Calculated properties

Formula; Symmetry; System; Method; Principal ¹³C hyperfine coupling constant of smallest magnitude [MHz]; Intermediate-magnitude principal value of the ¹³C hyperfine tensor [MHz]; A(¹³C) principal value (largest in magnitude) [MHz]; Core-polarization correction to the ¹³C Fermi-contact hyperfine coupling [MHz]
cubic diamond (C); -; substitutional Na atom, charge -2, spin 1/2, about C3v symmetry, nucleus: C with 4 C at 1.52 to 1.55 Å, 2.23 Å from the atom with the most spin, mean of 3 alike; HSE06; 40.0; 40.5; 54.0; -3.59
4H-SiC; P63mc, no. 186; Ca dopant on a Si site, 4H polytype, charge -1, spin 1/2, on the quasi-cubic site of Si, about Cs symmetry, nucleus: C with 3 Si at 1.84 to 1.86 Å and 1 Ca at 2.23 Å, with the most spin; HSE06; 9.22; 9.29; 185; -67.9